Relaxed structures from a DFT study of an ordered monolayer of the alkyne C20H38 (R-C≡CH → RCC* + ½ H2, R = octadecyl) on bare Ni(111)

They can include metastable forms, forms that only their symmetry keeps from distorting, and reference structures, such as a clean host or a free molecule. Many lattices were held, and may come from another functional. Learned potentials proposed many of the starting structures, and made any amorphous part.

A slab (40 C, 74 H and 28 Ni atoms, net moment 15.3 μB), relaxed in rev-vdW-DF2 with the first 14 atoms held:
142
Lattice="-8.576 -2.122 0 0 -4.244 0 0 0 48" pbc="T T F"
Ni -6.126 -4.951 1
Ni -3.675 -4.951 1
Ni -7.351 -2.829 1
Ni -4.901 -2.829 1
Ni -2.45 -2.829 1
Ni 0 -2.829 1
Ni -1.225 -0.707 1
Ni -7.351 -5.659 3.001
Ni -6.126 -3.537 3.001
Ni -3.675 -3.537 3.001
Ni -1.225 -3.537 3.001
Ni -4.901 -1.415 3.001
Ni -2.45 -1.415 3.001
Ni 0 -1.415 3.001
Ni -7.357 -4.277 5.045
Ni -4.913 -4.246 5.014
Ni -2.453 -4.237 5.024
Ni 0.001 -4.238 5.02
Ni -6.13 -2.124 4.992
Ni -3.669 -2.121 5.004
Ni -1.214 -2.14 5.059
Ni -3.663 -4.872 7.041
Ni -7.315 -2.898 6.979
Ni -4.964 -2.875 7.019
Ni -1.25 -0.664 6.997
Ni -6.096 -5.021 7.088
Ni -2.455 -2.789 7.121
Ni -8.561 -5.019 7.509
C -8.512 -3.345 8.317
C -3.713 -2.106 8.261
C -4.868 -1.466 8.581
C -0.52 -4.322 8.777
H -6.422 -4.713 9.677
C -5.565 -5.38 9.878
H -2.053 -3.315 9.857
C -1.239 -4.033 10.058
H -6.007 -2.081 10.252
H -1.712 -0.732 10.396
H -4.213 -3.831 10.568
H -8.443 -4.671 10.824
C -4.68 -4.751 10.966
C -0.354 -3.478 11.175
H -3.851 -1.197 11.215
H -8.118 -2.071 11.411
H -6.333 -3.754 11.939
H -2.015 -2.509 12.144
C -5.502 -4.432 12.22
C -1.19 -3.197 12.418
H -5.987 -5.359 12.582
H -1.679 -4.133 12.752
H -4.227 -2.869 13.024
H -8.49 -3.782 13.25
C -4.716 -3.799 13.374
C -0.409 -2.595 13.58
H -3.895 -4.477 13.678
H -8.169 -5.404 13.879
H -6.418 -2.811 14.273
H -2.122 -1.627 14.465
C -5.598 -3.486 14.588
C -1.303 -2.305 14.78
H -6.094 -4.417 14.926
H -1.799 -3.242 15.101
H -4.359 -1.922 15.44
H -0.072 -0.753 15.646
C -4.859 -2.853 15.771
C -0.571 -1.688 15.966
H -4.047 -3.53 16.103
H -8.335 -4.489 16.294
H -6.589 -1.867 16.622
H -2.309 -0.72 16.807
C -5.777 -2.543 16.958
C -1.497 -1.396 17.142
H -6.28 -3.474 17.284
H -1.998 -2.332 17.456
H -4.56 -5.223 17.837
H -0.284 -4.082 18.024
C -5.065 -1.911 18.157
C -0.787 -0.773 18.339
H -4.256 -2.586 18.501
H -8.555 -3.572 18.68
H -6.809 -5.174 18.984
H -2.535 -4.046 19.161
C -6 -1.604 19.33
C -1.726 -0.478 19.505
H -6.504 -2.536 19.651
H -2.23 -1.413 19.816
H -4.794 -4.281 20.217
H -0.519 -3.163 20.395
C -5.299 -5.214 20.534
C -1.025 -4.097 20.707
H -4.492 -1.644 20.884
H -0.219 -0.53 21.053
H -7.048 -4.234 21.352
H -2.776 -3.124 21.52
C -6.241 -4.909 21.701
C -1.97 -3.8 21.868
H -6.747 -5.841 22.018
H -2.476 -4.735 22.179
H -5.037 -3.344 22.593
H -0.766 -2.241 22.763
C -5.544 -4.277 22.908
C -1.274 -3.175 23.074
H -4.739 -4.952 23.259
H -0.47 -3.852 23.424
H -7.292 -3.292 23.721
H -3.026 -2.197 23.882
C -6.49 -3.972 24.071
C -2.223 -2.876 24.232
H -7.001 -4.903 24.383
H -2.732 -3.81 24.539
H -5.283 -2.415 24.975
H -1.017 -1.322 25.134
C -5.795 -3.348 25.283
C -1.528 -2.255 25.442
H -4.993 -4.027 25.634
H -0.726 -2.935 25.791
H -7.541 -2.36 26.095
H -3.273 -1.269 26.257
C -6.744 -3.047 26.443
C -2.476 -1.957 26.602
H -7.262 -3.979 26.743
H -2.992 -2.889 26.902
H -5.534 -1.507 27.37
H -1.255 -0.422 27.515
C -6.054 -2.439 27.665
C -1.776 -1.351 27.817
H -5.259 -3.127 28.015
H -0.98 -2.042 28.159
H -7.795 -5.69 28.468
H -3.502 -4.593 28.639
C -7.011 -2.145 28.819
C -2.718 -1.051 28.981
H -7.541 -3.074 29.097
H -3.249 -1.977 29.267
H -5.808 -4.861 29.813
H -1.487 -3.773 29.949
C -6.323 -5.806 30.052
C -2.005 -4.714 30.201
H -5.566 -2.259 30.451
H -1.247 -1.171 30.588
H -7.045 -5.601 30.858
H -2.711 -4.5 31.019

A slab (40 C, 74 H and 28 Ni atoms, net moment 15.3 μB), relaxed in rev-vdW-DF2 with the first 14 atoms held:
142
Lattice="-8.576 -2.122 0 0 -4.244 0 0 0 48" pbc="T T F"
Ni -6.126 -4.951 1
Ni -3.675 -4.951 1
Ni -7.351 -2.829 1
Ni -4.901 -2.829 1
Ni -2.45 -2.829 1
Ni 0 -2.829 1
Ni -1.225 -0.707 1
Ni -7.351 -5.659 3.001
Ni -6.126 -3.537 3.001
Ni -3.675 -3.537 3.001
Ni -1.225 -3.537 3.001
Ni -4.901 -1.415 3.001
Ni -2.45 -1.415 3.001
Ni 0 -1.415 3.001
Ni -4.897 -4.252 4.997
Ni -7.346 -4.228 5.034
Ni -8.569 -2.121 5.039
Ni -6.141 -2.128 5.023
Ni -3.657 -2.122 5.012
Ni -1.222 -2.118 5
Ni -2.463 -4.235 5.052
Ni -8.557 -4.964 7.02
Ni -6.14 -4.909 7.029
Ni -4.818 -2.9 6.982
Ni -1.269 -0.653 7.038
Ni -3.7 -4.997 7.081
Ni -2.439 -2.847 7.15
Ni -7.429 -2.861 7.349
C -6.015 -2.134 8.223
C -1.204 -2.118 8.299
C -4.857 -1.503 8.546
C -0.287 -1.219 8.732
H -3.601 -4.509 9.76
H -7.885 -6.088 9.886
C -4.236 -1.16 9.871
C -8.476 -2.754 10.065
H -3.544 -1.981 10.146
H -7.78 -3.473 10.542
H -6.013 -4.439 10.609
H -1.719 -3.826 10.575
C -5.274 -5.178 10.973
C -1.019 -0.29 11.055
H -5.831 -1.872 11.155
H -1.597 -1.193 11.322
H -8.413 -5.116 12
H -4.081 -3.742 12.049
C -4.638 -4.675 12.264
C -0.402 -3.897 12.304
H -3.88 -1.161 12.613
H -8.223 -2.467 12.726
H -6.418 -3.712 13.023
H -2.15 -2.821 13.002
C -5.639 -4.412 13.386
C -1.39 -3.519 13.406
H -6.168 -5.349 13.645
H -1.947 -4.418 13.732
H -0.171 -1.964 14.291
H -4.447 -2.897 14.358
C -4.979 -3.828 14.634
C -0.706 -2.878 14.615
H -8.498 -5.686 14.993
H -4.196 -4.525 14.993
H -6.744 -2.851 15.413
H -2.449 -1.849 15.383
C -5.949 -3.533 15.775
C -1.66 -2.53 15.757
H -6.464 -4.465 16.076
H -2.186 -3.446 16.088
H -0.448 -0.962 16.629
H -4.748 -1.979 16.678
C -5.262 -2.91 16.988
C -0.963 -1.885 16.956
H -4.461 -3.589 17.343
H -0.164 -2.561 17.32
H -2.711 -0.884 17.749
H -7.013 -1.925 17.792
C -6.209 -2.602 18.145
C -1.91 -1.558 18.111
H -2.422 -2.483 18.44
H -6.718 -3.531 18.465
H -4.997 -5.283 19.021
H -0.704 -4.228 18.98
C -5.505 -1.968 19.343
C -1.209 -0.914 19.307
H -4.699 -2.644 19.692
H -0.4 -1.584 19.66
H -2.954 -4.171 20.124
H -7.247 -5.224 20.163
C -6.439 -1.656 20.51
C -2.146 -0.6 20.473
H -6.946 -2.585 20.836
H -2.65 -1.529 20.8
H -0.933 -3.273 21.34
H -5.223 -4.334 21.376
C -5.726 -5.265 21.702
C -1.436 -4.205 21.666
H -4.916 -1.695 22.044
H -0.625 -0.633 22.01
H -7.463 -4.281 22.537
H -3.173 -3.219 22.5
C -2.364 -3.896 22.84
C -6.653 -4.957 22.877
H -7.156 -5.887 23.202
H -2.868 -4.826 23.164
H -5.431 -3.394 23.743
H -1.145 -2.332 23.71
C -1.646 -3.265 24.033
C -5.933 -4.325 24.068
H -5.122 -5.002 24.403
H -0.834 -3.941 24.368
H -7.664 -3.341 24.914
H -3.378 -2.284 24.883
C -6.855 -4.021 25.247
C -2.568 -2.964 25.214
H -3.072 -3.897 25.534
H -7.36 -4.953 25.568
H -5.629 -2.466 26.122
H -1.342 -1.41 26.09
C -6.131 -3.4 26.441
C -1.843 -2.345 26.408
H -1.03 -3.025 26.732
H -5.319 -4.08 26.767
H -7.854 -2.417 27.307
H -3.563 -1.361 27.28
C -7.047 -3.105 27.628
C -2.756 -2.051 27.598
H -7.555 -4.037 27.94
H -3.263 -2.983 27.911
H -5.807 -1.569 28.504
H -1.513 -0.516 28.472
C -6.312 -2.5 28.823
C -2.016 -1.447 28.792
H -5.504 -3.187 29.135
H -1.206 -2.135 29.099
H -8.032 -5.759 29.739
H -3.729 -4.705 29.72
C -7.22 -2.208 30.017
C -2.918 -1.159 29.991
H -7.69 -3.131 30.395
H -3.389 -2.082 30.367
H -6.66 -1.751 30.847
H -2.352 -0.707 30.821

A slab (40 C, 74 H and 28 Ni atoms, net moment 15.2 μB), relaxed in rev-vdW-DF2 with the first 14 atoms held:
142
Lattice="-8.576 -2.122 0 0 -4.244 0 0 0 48" pbc="T T F"
Ni -6.126 -4.951 1
Ni -3.675 -4.951 1
Ni -7.351 -2.829 1
Ni -4.901 -2.829 1
Ni -2.45 -2.829 1
Ni 0 -2.829 1
Ni -1.225 -0.707 1
Ni -7.351 -5.659 3.001
Ni -6.126 -3.537 3.001
Ni -3.675 -3.537 3.001
Ni -1.225 -3.537 3.001
Ni -4.901 -1.415 3.001
Ni -2.45 -1.415 3.001
Ni 0 -1.415 3.001
Ni -4.903 -4.259 4.979
Ni -7.362 -4.227 5.041
Ni -2.442 -4.237 5.015
Ni -8.562 -2.12 5.036
Ni -6.139 -2.139 5.018
Ni -3.666 -2.148 5.018
Ni -1.238 -2.133 5.048
Ni -6.105 -4.999 6.988
Ni -3.759 -4.998 6.969
Ni -4.929 -2.893 6.96
Ni -1.21 -0.688 7.004
Ni -0.046 -2.803 7.059
Ni -2.491 -2.814 7.441
Ni -7.336 -2.904 7.471
C -7.283 -5.51 8.343
C -2.478 -4.479 8.307
C -3.056 -1.396 8.725
C -7.77 -4.334 8.811
H -4.485 -2.653 9.641
H -0.431 -0.898 9.905
C -3.732 -1.91 9.955
C -8.257 -3.796 10.122
H -5.157 -4.561 10.295
H -2.983 -2.478 10.537
H -7.408 -3.26 10.591
H -1.051 -3.273 10.632
C -4.401 -5.129 10.869
C -0.272 -2.668 11.13
H -3.655 -4.401 11.234
H -8.072 -5.496 11.475
H -5.838 -2.283 11.651
H -1.625 -1.195 11.938
C -5.057 -1.603 12.044
C -0.871 -1.909 12.318
H -4.308 -2.26 12.526
H -6.42 -4.274 12.644
H -0.082 -1.284 12.78
H -2.294 -3.419 12.945
C -5.665 -4.938 13.104
C -1.513 -2.779 13.401
H -4.883 -4.27 13.511
H -0.759 -3.474 13.815
H -7.092 -2.141 13.83
H -2.887 -1.268 14.114
C -6.302 -5.728 14.243
C -2.129 -1.956 14.535
H -5.546 -2.165 14.678
H -7.653 -4.181 14.921
H -1.348 -1.305 14.974
H -3.55 -3.442 15.214
C -6.894 -4.862 15.35
C -2.766 -2.79 15.647
H -6.104 -4.208 15.766
H -2.009 -3.476 16.071
H -8.309 -2.09 16.058
H -4.137 -1.269 16.35
C -7.521 -5.678 16.476
C -3.373 -1.949 16.772
H -6.759 -2.116 16.899
H -0.303 -2.025 17.174
H -2.59 -1.291 17.196
H -4.782 -3.434 17.479
C -8.113 -4.826 17.595
C -3.997 -2.775 17.899
H -7.325 -4.169 18.01
H -0.939 -4.188 18.305
H -3.232 -3.453 18.321
H -5.366 -5.496 18.605
C -0.154 -3.528 18.722
C -4.596 -1.929 19.024
H -7.962 -2.083 19.142
H -1.521 -2.007 19.423
H -3.811 -1.267 19.439
H -5.994 -3.416 19.743
C -0.749 -2.68 19.843
C -5.208 -2.753 20.157
H -8.541 -4.138 20.254
H -2.143 -4.167 20.562
H -4.438 -3.429 20.574
H -6.577 -5.478 20.868
C -1.357 -3.505 20.974
C -5.804 -1.909 21.284
H -0.585 -4.179 21.39
H -2.723 -1.985 21.683
H -5.018 -1.245 21.696
H -7.197 -3.397 22.01
C -1.949 -2.658 22.099
C -6.41 -2.734 22.42
H -1.164 -1.994 22.508
H -3.34 -4.147 22.822
H -5.637 -3.408 22.835
H -7.776 -5.458 23.134
C -2.552 -3.485 23.232
C -7.001 -1.888 23.548
H -1.778 -4.162 23.642
H -6.214 -5.468 23.955
H -3.916 -1.969 23.954
H -8.391 -3.375 24.283
C -3.139 -2.643 24.363
C -7.601 -2.711 24.687
H -2.351 -1.98 24.771
H -4.526 -4.134 25.089
H -6.826 -3.385 25.099
H -0.391 -3.318 25.407
C -3.733 -3.476 25.497
C -8.184 -6.106 25.816
H -2.956 -4.157 25.893
H -7.396 -5.434 26.208
H -5.09 -1.967 26.253
C -4.307 -2.645 26.643
H -0.98 -1.228 26.585
H -3.515 -1.987 27.048
C -0.188 -0.556 26.97
H -5.691 -4.135 27.363
H -7.98 -3.342 27.378
H -1.557 -3.294 27.69
C -4.886 -3.496 27.773
H -4.108 -4.191 28.135
C -0.758 -3.94 28.098
H -8.549 -5.374 28.46
H -6.22 -1.991 28.63
C -5.427 -2.686 28.951
H -2.103 -1.191 28.954
C -1.304 -0.503 29.275
H -4.631 -2.086 29.421
H -5.851 -3.344 29.726
H -0.511 -1.113 29.74
H -1.721 -4.089 30.054

A slab (20 C, 37 H and 16 Ni atoms, net moment 9.5 μB), relaxed in rev-vdW-DF2 with the first 8 atoms held:
73
Lattice="-2.4503 4.244 0 -4.9006 0 0 0 0 48" pbc="T T F"
Ni -4.901 1.415 1
Ni -2.45 1.415 1
Ni -6.126 3.537 1
Ni -3.675 3.537 1
Ni -3.675 0.707 3.001
Ni -1.225 0.707 3.001
Ni -4.901 2.829 3.001
Ni -2.45 2.829 3.001
Ni -2.448 0.007 5.031
Ni -6.125 2.123 4.995
Ni -3.669 2.12 5.033
Ni -2.462 4.236 5.032
Ni -4.865 1.365 7.025
Ni -6.148 3.598 7.032
Ni -2.442 1.419 7.116
Ni -3.732 3.511 7.124
C -6.127 2.143 8.255
C -4.933 2.726 8.572
H -3.187 3.098 9.788
C -4.26 2.877 9.913
H -4.108 0.741 10.102
H -4.703 3.746 10.437
C -4.451 1.589 10.725
H -5.536 1.43 10.876
H -2.638 1.661 11.912
C -3.73 1.562 12.071
H -6.199 3.65 12.207
H -4.029 2.436 12.682
C -4.028 0.273 12.836
H -0.223 0.19 12.983
H -2.235 0.23 14.052
C -3.331 0.158 14.191
H -5.833 2.242 14.283
H -3.611 1.02 14.827
C -6.118 3.102 14.92
H -2.316 3.03 15.044
H -4.348 3.033 16.166
C -5.447 2.966 16.286
H -0.614 0.805 16.37
H -5.73 3.826 16.923
C -5.799 1.666 17.006
H -1.999 1.601 17.122
H -4.037 1.591 18.263
C -5.138 1.526 18.377
H -2.757 3.609 18.461
H -5.423 2.387 19.013
C -0.594 0.226 19.096
H -1.694 0.162 19.207
H -3.737 0.151 20.359
C -4.838 0.087 20.469
H -2.461 2.17 20.553
H -5.125 0.948 21.104
C -2.747 3.032 21.187
H -3.847 2.969 21.299
H -5.89 2.956 22.45
H -2.163 0.73 22.647
C -2.09 2.891 22.56
H -2.377 3.752 23.195
C -2.449 1.593 23.28
H -3.549 1.53 23.393
H -5.59 1.521 24.537
C -1.79 1.46 24.652
H -4.317 3.543 24.767
H -2.072 2.328 25.278
C -2.15 0.172 25.387
H -3.25 0.112 25.502
H -0.392 0.096 26.638
C -1.49 0.056 26.761
H -4.053 2.129 26.941
H -1.757 0.941 27.366
C -4.327 3.03 27.514
H -5.415 2.991 27.689
H -3.827 2.971 28.494

A slab (20 C, 37 H and 16 Ni atoms, net moment 8.7 μB), relaxed in rev-vdW-DF2 with the first 8 atoms held:
73
Lattice="-4.9006 0 0 0 -4.244 0 0 0 48" pbc="T T F"
Ni -2.45 -2.829 1
Ni 0 -2.829 1
Ni -3.675 -0.707 1
Ni -1.225 -0.707 1
Ni -3.675 -3.537 3.001
Ni -1.225 -3.537 3.001
Ni -2.45 -1.415 3.001
Ni 0 -1.415 3.001
Ni -2.437 -4.241 5.025
Ni -3.674 -2.126 5.012
Ni -0.001 -0.002 4.998
Ni -1.243 -2.117 5.055
Ni -0.034 -2.779 7.032
Ni -3.6 -0.761 7.016
Ni -2.489 -2.871 7.121
Ni -1.223 -0.728 7.134
C -4.862 -0.027 8.229
C -3.755 -3.538 8.557
H -2.584 -2.22 9.806
C -3.287 -3.066 9.911
H -0.172 -1.905 10.228
H -2.715 -3.889 10.386
C -4.49 -2.67 10.776
H -0.255 -3.55 10.871
H -3.486 -1.247 12.068
C -4.131 -2.143 12.161
H -1.085 -1.062 12.382
H -3.534 -2.896 12.713
H -1.119 -2.698 13.047
C -0.485 -1.794 12.96
H -4.499 -0.318 14.275
C -0.222 -1.23 14.353
H -2.108 -0.188 14.494
H -4.529 -1.956 14.942
C -1.514 -0.903 15.098
H -2.133 -1.819 15.172
H -0.683 -3.652 16.424
C -1.303 -0.323 16.493
H -3.196 -3.53 16.586
H -0.719 -1.038 17.105
C -2.612 -4.24 17.206
H -3.23 -0.912 17.275
H -1.802 -2.735 18.531
C -2.421 -3.65 18.601
H -4.315 -2.612 18.677
H -1.841 -0.116 19.223
C -3.735 -3.319 19.303
H -4.353 -4.235 19.375
H -2.927 -1.808 20.624
C -3.547 -2.722 20.696
H -0.539 -1.68 20.769
H -2.968 -3.43 21.322
C -4.86 -2.387 21.396
H -0.58 -3.301 21.47
H -4.047 -0.875 22.713
C -4.67 -1.788 22.787
H -1.657 -0.737 22.869
H -4.092 -2.496 23.413
C -1.08 -1.45 23.491
H -1.703 -2.362 23.561
H -0.257 -4.194 24.814
C -0.882 -0.861 24.886
H -2.762 -4.043 24.991
H -0.302 -1.575 25.502
C -2.187 -0.523 25.601
H -2.816 -1.431 25.663
H -1.345 -3.291 26.934
C -1.979 -4.194 27.003
H -3.869 -3.116 27.132
H -1.408 -0.677 27.61
C -3.285 -3.85 27.713
H -3.915 -0.502 27.839
H -3.106 -3.422 28.711

A slab (20 C, 37 H and 16 Ni atoms, net moment 9.3 μB), relaxed in rev-vdW-DF2 with the first 8 atoms held:
73
Lattice="-4.9006 0 0 0 -4.244 0 0 0 48" pbc="T T F"
Ni -2.45 -2.829 1
Ni 0 -2.829 1
Ni -3.675 -0.707 1
Ni -1.225 -0.707 1
Ni -3.675 -3.537 3.001
Ni -1.225 -3.537 3.001
Ni -2.45 -1.415 3.001
Ni 0 -1.415 3.001
Ni -3.677 -2.129 4.989
Ni -1.222 -2.113 5.031
Ni -2.438 -0.017 5.025
Ni -0.006 -0.013 5.041
Ni -2.476 -2.864 6.993
Ni -4.825 -2.825 7.03
Ni -3.651 -0.743 6.986
Ni -1.217 -0.787 7.415
C -1.259 -3.408 8.295
C -0.795 -2.212 8.751
C -0.463 -1.74 10.134
H -4.704 -0.857 10.091
H -2.32 -0.664 10.297
H -4.814 -2.544 10.665
C -1.751 -1.399 10.897
H -2.381 -2.307 10.955
H -0.867 -4.182 12.224
C -1.505 -0.84 12.294
H -3.373 -4.006 12.39
H -0.935 -1.571 12.901
C -2.806 -0.487 13.009
H -3.443 -1.39 13.074
H -1.967 -3.246 14.34
C -2.604 -4.15 14.405
H -4.481 -3.082 14.477
H -2.039 -0.629 15.026
C -3.913 -3.797 15.104
H -4.546 -0.459 15.176
H -3.085 -2.295 16.421
C -3.716 -3.202 16.495
H -0.696 -2.138 16.572
H -3.144 -3.915 17.121
C -0.122 -2.85 17.198
H -0.753 -3.757 17.277
H -4.186 -1.345 18.506
C -4.818 -2.251 18.587
H -1.799 -1.188 18.668
H -4.244 -2.963 19.211
C -1.221 -1.896 19.295
H -1.85 -2.803 19.382
H -0.38 -0.382 20.591
C -1.01 -1.288 20.68
H -2.891 -0.226 20.768
H -0.431 -1.996 21.305
C -2.31 -0.931 21.394
H -2.938 -1.839 21.487
H -1.465 -3.657 22.683
C -2.092 -0.321 22.777
H -3.971 -3.498 22.886
H -1.507 -1.027 23.399
C -3.388 -4.213 23.501
H -4.018 -0.875 23.587
H -2.531 -2.713 24.804
C -3.162 -3.619 24.89
H -0.132 -2.543 25.023
H -2.576 -0.091 25.499
C -4.453 -3.27 25.626
H -0.187 -4.173 25.7
H -3.58 -1.799 26.945
C -4.221 -2.696 27.024
H -1.197 -1.598 27.176
H -3.649 -3.426 27.625
C -0.616 -2.339 27.749
H -1.254 -3.228 27.88
H -0.422 -1.914 28.747

A slab (20 C, 37 H and 20 Ni atoms, net moment 11.1 μB), relaxed in rev-vdW-DF2 with the first 10 atoms held:
77
Lattice="-6.1257 2.122 0 0 -4.244 0 0 0 48" pbc="T T F"
Ni -2.45 -2.829 1
Ni 0 -2.829 1
Ni -3.675 -0.707 1
Ni -1.225 -0.707 1
Ni -4.901 1.415 1
Ni -1.225 -3.537 3.001
Ni -4.901 -1.415 3.001
Ni -2.45 -1.415 3.001
Ni 0 -1.415 3.001
Ni -3.675 0.707 3.001
Ni -0.003 -4.242 5.004
Ni -3.666 -2.119 5.007
Ni -1.222 -2.11 5.027
Ni -4.891 -0.002 5.016
Ni -2.457 -0.009 5.054
Ni -2.439 -2.83 7.006
Ni -0.023 -2.749 7.032
Ni -4.807 1.362 7.028
Ni -3.688 -0.754 7.129
Ni -1.259 -0.689 7.133
C -6.092 -2.116 8.2
C -4.944 -1.469 8.579
H -2.974 0.344 9.592
H -2.353 -1.295 9.784
C -4.503 -1.137 9.986
C -3.098 -0.583 10.189
H -5.243 -0.411 10.381
H -4.627 -2.055 10.596
H -1.27 -3.055 11.3
H -0.652 -0.455 11.505
C -2.801 -0.295 11.658
C -1.401 0.263 11.895
H -3.55 0.419 12.055
H -2.929 -1.224 12.251
H -5.7 -0.091 13.046
H -5.092 -1.737 13.265
C -1.12 -3.692 13.368
C -5.849 -1.018 13.635
H -1.874 -2.974 13.749
H -1.265 -0.375 13.957
H -4.036 0.749 14.796
H -3.435 -0.898 15.022
C -5.588 -0.724 15.112
C -4.191 -0.175 15.387
H -0.219 -2.124 15.481
H -5.742 -1.648 15.702
H -2.378 -2.656 16.554
H -1.784 -0.061 16.782
C -3.937 0.121 16.864
C -2.539 0.665 17.145
H -4.692 0.846 17.229
H -4.096 -0.803 17.455
H -0.719 -1.829 18.311
H -0.135 -3.479 18.555
C -2.288 -3.284 18.622
C -0.888 -2.747 18.908
H -3.04 -2.555 18.983
H -2.455 0.038 19.214
H -5.198 1.132 20.083
H -4.619 -0.519 20.335
C -0.647 -2.442 20.385
H -1.4 -1.709 20.735
C -5.373 0.216 20.679
H -0.821 -3.36 20.981
H -3.563 -2.274 21.879
H -2.993 0.318 22.14
C -5.147 0.521 22.159
C -3.751 1.054 22.473
H -5.903 1.257 22.499
H -5.331 -0.395 22.753
H -1.93 -1.437 23.696
H -1.372 -3.099 23.985
C -3.542 -2.883 23.956
C -2.141 -2.359 24.264
H -4.298 -2.144 24.283
H -3.737 0.446 24.548
H -2.014 -2.131 25.333

A slab (20 C, 37 H and 20 Ni atoms, net moment 11.5 μB), relaxed in rev-vdW-DF2 with the first 10 atoms held:
77
Lattice="-6.1257 2.122 0 0 -4.244 0 0 0 48" pbc="T T F"
Ni -2.45 -2.829 1
Ni 0 -2.829 1
Ni -3.675 -0.707 1
Ni -1.225 -0.707 1
Ni -4.901 1.415 1
Ni -1.225 -3.537 3.001
Ni -4.901 -1.415 3.001
Ni -2.45 -1.415 3.001
Ni 0 -1.415 3.001
Ni -3.675 0.707 3.001
Ni -0.009 -4.237 5.041
Ni -3.682 -2.133 5.005
Ni -1.217 -2.139 5.033
Ni -4.922 -0.01 5.041
Ni -2.463 -0.009 4.99
Ni -2.47 -2.87 6.989
Ni -1.306 -0.751 7.009
Ni -3.673 -0.723 6.987
Ni -4.849 1.423 7.045
Ni -0.021 -2.905 7.489
C -0.073 -1.241 8.303
C -5.685 -2.201 8.799
H -3.799 -0.293 9.692
H -3.083 -1.897 9.894
C -5.231 -1.849 10.187
C -3.847 -1.211 10.311
H -5.981 -1.16 10.621
H -5.261 1.475 10.803
H -2.045 0.635 11.408
H -1.383 -0.99 11.63
C -3.537 -0.889 11.771
C -2.155 -0.291 12.007
H -4.305 -0.194 12.165
H -3.636 -1.812 12.377
H -0.381 -2.72 13.202
H -5.87 2.012 13.428
C -1.904 0.011 13.485
C -0.525 -3.652 13.784
H -2.681 0.712 13.85
H -2.042 -0.918 14.073
H -4.88 0.247 15.003
H -4.274 -1.396 15.242
C -0.306 -3.363 15.268
H -1.08 -2.651 15.621
C -5.047 -0.68 15.587
H -0.467 -0.048 15.849
H -3.27 1.081 16.82
H -2.683 -0.569 17.058
C -4.839 -0.389 17.072
C -3.45 0.154 17.4
H -5.606 0.335 17.414
H -5.018 -1.314 17.656
H -1.674 -2.336 18.645
H -1.091 0.257 18.886
C -3.247 0.442 18.888
C -1.858 -3.262 19.224
H -4.014 1.166 19.229
H -3.43 -0.485 19.467
H -0.087 -1.512 20.481
C -1.665 -2.976 20.713
H -5.634 -1.042 20.726
H -2.432 -2.251 21.05
C -0.277 -2.439 21.059
H -1.854 0.342 21.291
H -4.636 1.426 22.331
C -0.095 -2.154 22.549
H -4.065 -0.227 22.583
H -0.863 -1.425 22.878
C -4.835 0.501 22.908
H -0.293 -3.079 23.125
H -3.056 -1.992 24.194
C -4.661 0.789 24.4
H -2.489 0.592 24.475
C -3.271 -2.923 24.745
H -5.431 1.516 24.72
H -4.86 -0.135 24.974
H -3.171 -2.707 25.82

A slab (20 C, 37 H and 20 Ni atoms, net moment 11.2 μB), relaxed in rev-vdW-DF2 with the first 10 atoms held:
77
Lattice="-6.1257 2.122 0 0 -4.244 0 0 0 48" pbc="T T F"
Ni -2.45 -2.829 1
Ni 0 -2.829 1
Ni -3.675 -0.707 1
Ni -1.225 -0.707 1
Ni -4.901 1.415 1
Ni -1.225 -3.537 3.001
Ni -4.901 -1.415 3.001
Ni -2.45 -1.415 3.001
Ni 0 -1.415 3.001
Ni -3.675 0.707 3.001
Ni -3.683 -2.121 5.004
Ni -1.22 -2.12 5.006
Ni -4.9 0.01 5.029
Ni -2.446 -0.003 5.016
Ni -0.011 -0.011 5.05
Ni -2.372 -2.883 7.022
Ni -0.002 -2.837 7.001
Ni -3.706 -0.632 7.041
Ni -1.251 -0.754 7.119
Ni -4.951 1.428 7.133
C -3.663 -2.127 8.21
C -2.498 -1.515 8.578
H -5.977 0.946 9.457
H -0.425 -2.756 9.999
C -1.955 -1.215 9.956
H -2.025 -0.124 10.121
C -0.514 -1.668 10.196
H -2.623 -1.688 10.701
H -4.06 0.868 11.079
C -0.026 -1.345 11.604
H -4.589 -0.718 11.645
H -0.133 -0.259 11.789
C -4.7 0.368 11.834
H -0.671 -1.841 12.355
H -2.099 -3.465 12.757
C -4.205 0.702 13.238
H -2.651 -0.8 13.32
H -4.313 -2.454 13.418
C -2.761 0.288 13.496
H -4.862 0.213 13.984
H -0.175 -3.539 14.442
C -2.284 0.623 14.907
H -0.729 -0.877 14.993
H -2.396 -2.534 15.087
C -0.841 0.21 15.175
H -2.948 0.131 15.645
H -4.384 -1.488 16.143
C -0.372 -3.707 16.591
H -4.94 1.162 16.657
H -0.487 -2.622 16.778
C -5.055 -2 16.861
H -1.038 0.038 17.321
H -2.479 -1.578 17.877
H -3.031 -3.192 18.328
C -4.6 -1.703 18.288
H -4.722 -0.623 18.5
C -3.158 -2.118 18.566
H -5.271 -2.222 19
H -0.599 -1.724 19.65
H -1.156 -3.353 20.044
C -2.729 -1.867 20.01
C -1.291 -2.285 20.308
H -2.859 -0.794 20.254
H -3.414 -2.411 20.69
H -4.89 0.223 21.467
C -0.901 -2.069 21.768
H -5.44 -1.42 21.813
H -1.046 -1.004 22.034
C -5.594 -0.36 22.095
H -1.598 -2.635 22.417
H -3.082 0.035 23.291
C -5.236 -0.169 23.569
H -3.609 -1.62 23.653
C -3.794 -0.559 23.888
H -5.41 0.887 23.851
H -5.931 -0.766 24.189
H -3.552 -0.404 24.951
